Simulation summary

bare Mo(110), surface Mo atom (bonded to 10 Mo, and to C of the adsorbate; level with the adsorbate-free surface's top heavy atom; one of 2 alike) beside the adsorbed product of the step Et* → CH2=CH2* + H* (earlier: Et is adsorbed alone), coverage 0.89 per nm² by RPBE ΔSCF on r²SCAN+rVV10 geometries (remark: the product may have lower forms) -> E$_{B}$(Mo 3d5/2) (E$_{F}$ = 0, calibrated to one experimental line) 227.77 eV, E$_{B}$(Mo 3d5/2) − E$_{B}$(substrate Mo 3d5/2) -0.13 eV
bare GaAs(110), Mo atom (bonded to 2 O and 2 Cl, and to As of the surface) of intact adsorbed MoO2Cl2, coverage 0.74 per nm² by PBEsol ΔSCF on r²SCAN+rVV10 geometries (remark: its lab check passed, but had no case like this; its calibration, in a metal, may not carry over; less sure, as electrons probably drifted into a level that the hole pulls down; functionals disagree widely; less sure for a transition metal in a compound) -> Mo 3d5/2 BE (vs. E$_{vac}$ of the adsorbate-free surface, one-point calibration to experiment) 235.67 eV
amorphous HfO2 with 6.7 OH per nm², Mo atom (in ClMoO2; bonded to 2 O and Cl, and to 2 O of the surface) of the adsorbed product of the step O-H* + MoO2Cl2 → O-MoO2Cl* + HCl, coverage 0.84 per nm² by PBEsol ΔSCF on r²SCAN+rVV10 geometries (remark: its lab check passed, but had no case like this; one small patch, and a learned potential made the glass; its calibration, in a metal, may not carry over; the product may have lower forms; less sure, as electrons probably drifted into a level that the hole pulls down; functionals disagree widely; less sure for a transition metal in a compound) -> Mo 3d5/2 BE (vs. E$_{vac}$ of the adsorbate-free surface, one-point calibration to experiment) 236.44 eV
amorphous Al$_{2}$O$_{3}$ sandwiched between two Mo(110) electrodes, Mo atom (bonded to 10 Mo at 2.63 to 3.14 Å and 2 Al at 2.88 to 3.00 Å; in the electrode's outer plane) in a stack by PBEsol ΔSCF on r²SCAN geometries (remark: atoms' shifts narrowly missed their lab check; one small model of the interface; the stack has a lower, rebuilt form) -> E$_{B}$(Mo 3d5/2) relative to E$_{F}$, calibrated to one measured peak 227.94 eV, E$_{B}$(Mo 3d) − mean E$_{B}$(Mo 3d, electrode interior) -0.20 eV, Mo 3d core-level shift in the initial-state approximation, referenced to the mean line inside the electrode -0.10 eV, total minus initial-state Mo 3d core-level shift, both referenced to the mean line inside the electrode -0.10 eV